Calculated properties

Within HSE06 at r²SCAN's lattice, V_O–H_i in o-HfO2 (Pca2_1, no. 29) (charge -3, at a 3-fold site of O, C1 symmetry, local vibrational mode: the highest of 3) (remark: the structure may be metastable in r2SCAN) is found to have a harmonic wavenumber of 1847 cm-1.
The band of the rock of CH3 bonded to C (mixed with the bend of CH bonded to two C and N; C-C stretch of CH3 bonded to C; the 2nd highest in wavenumber of 8 such; 4 modes per cell) at the reacting site after the step SiH3(NiPr2) → SiH3* + NiPr2* on bare (110)-oriented Mo (cell area 1.1 nm²) was studied in rev-vdW-DF2 (remark: such values missed their lab check in r2SCAN+rVV10; the product may have lower forms), where its harmonic wavenumber (intensity-weighted mean) equals 1088 cm-1.
Within rev-vdW-DF2, the band of the scissor of NH2 bonded to Hf and Si (mixed with the scissor of NH2 bonded to Hf; scissor of NH2 bonded to Si; 2 modes per cell) at the reacting site after the step N-HfCl(NH2)2* + NH3 → N-Hf(NH2)3* + HCl (earlier: HfCl4 binds at N-H and loses Cl as HCl, then NH3 replaces the grafted group's Cl with NH2, releasing HCl (twice)) on β-Si3N4(0001) with 6.0 NH2 and 6.0 NH per nm² (1.5 nm² cell) (remark: such values missed their lab check in r2SCAN+rVV10; the product may have lower forms) is found to have a harmonic wavenumber (intensity-weighted mean) of 1527 cm-1.
A gain peak (mostly the O-H stretch of hydrogen-bonded OH bonded to Si; the higher in wavenumber of 2 such) in the infrared difference spectrum (after less before, reacting groups only, field normal to the surface, 20 cm-1 line width) of the step O-H* + SiMe3(OMe) → O-SiMe2(OMe)* + CH4 on a-SiO2 (4.1 OH/nm²) (cell area 1.5 nm²) was studied in r²SCAN+rVV10 (remark: such values missed their lab check in r2SCAN+rVV10; one small patch, and a learned potential made the glass; the product may have lower forms), where its harmonic wavenumber equals 3476 cm-1.
Within r²SCAN+rVV10, a loss peak (mostly the bend of OH bonded to Ga and In; the higher in wavenumber of 2 such) in the infrared difference spectrum (after less before, reacting groups only, field normal to the surface, 20 cm-1 line width) of the step O-H* + O-WF5* → (O)2WF4* + HF (earlier: WF6 binds at O-H and loses F as HF) on a-InGaZnO4 (6.9 OH/nm²) (cell area 1.2 nm²) (remark: such values missed their lab check in r2SCAN+rVV10; one small patch, and a learned potential made the glass; the product may have lower forms) is found to have a harmonic wavenumber of 1112 cm-1.
Within rev-vdW-DF2, the band of the As-H stretch of AsH2 bonded to Si (the lower in wavenumber of 2 such; one mode per cell) at the reacting site after the step AsH3(g) → AsH2* + H* (at the two atoms of one dimer (bare Si and bare C)) on clean Si(001)-2×1 (2.4 nm² cell) (remark: the product may have lower forms) is found to have a harmonic wavenumber of 2040 cm-1.
Within RPBE at r²SCAN's lattice, Fe on Ga's site next to Mg on Ga's site in wurtzite GaN (P63mc) (charge 0, Cs symmetry, local vibrational mode: the highest of 3, mainly a stretch of N-Mg, in a phonon gap) (remark: its lab check passed, but had no case like this) is found to have a harmonic wavenumber of 474 cm-1.
Within rev-vdW-DF2, the band of the Si-H stretch of SiH2 bonded to C and Ge (2 modes per cell) at the reacting site after the step SiH3CH3(g) → SiH2CH3* + H* (at the two atoms of one dimer (bare Ge and bare Ge)) on clean Ge(001)-2×1 (2.6 nm² cell) (remark: the product may have lower forms) is found to have a harmonic wavenumber (intensity-weighted mean) of 2111 cm-1.
The band of the antisymmetric Si-C stretch of CH3 bonded to Si (mixed with the Al-O stretch of OH bonded to two Al; rock of CH3 bonded to Si; 2 modes per cell) at the reacting site before the step O-SiMe3* + TiCl4 → O-TiCl3* + SiMe3Cl (earlier: SiMe3(NMe2) binds at O-H and loses NMe2 as HNMe2) on (0001)-oriented α-Al2O3 with a hydroxylated surface (15.3 bridging OH sites/nm²) (cell area 1.4 nm²) was studied in r²SCAN+rVV10 (remark: such values missed their lab check in r2SCAN+rVV10), where its harmonic wavenumber (intensity-weighted mean) equals 666 cm-1.
Within HSE06 at r²SCAN's lattice, As_Ga–B_Ga in GaAs (charge +2, Cs symmetry, local vibrational mode: the highest of 3) is found to have a harmonic wavenumber (64-site cell, one k-point) of 552 cm-1.
Within rev-vdW-DF2, the band of the O-H stretch of weakly hydrogen-bonded OH bonded to Si (one mode per cell) on amorphous Si2N2O with 1.7 NH2/nm², 3.4 OH/nm² and 3.4 NH/nm² (cell area 1.2 nm²) (remark: such values missed their lab check in r2SCAN+rVV10; one small patch, and a learned potential made the glass) is found to have a harmonic wavenumber of 3576 cm-1.